Computed values

At the DFT (r2SCAN) level, PdIrSbO6 (P-31c, #163) shows an EFG V_zz (Ir) of 3.31 ×10²¹ V/m², an EFG asymmetry parameter η at the Ir site of 0.00, a size of the Ir NMR quadrupolar coupling C_Q of 65.2 MHz and an Ir NQR frequency ν_NQR (highest line) of 32.6 MHz.